SiO2 on the polar faces of 4H-SiC, Si dangling bond (backed by three C) with added SH (charge 0; 0.8 Å into the amorphous SiO2 from the interface at the Si face (0001) of 4H-SiC; nearest its centre are S at 0.8 Å, H at 1.3 Å and Si at 1.7 Å) in a stack
functional: PBEsol on HSE06 geometries
remark: atoms' shifts narrowly missed their lab check; one small model of the interface
initial-state Si 2p binding energy shift due to the defect, for a single atom 4.6 Å from the defect centre: 0.10 eV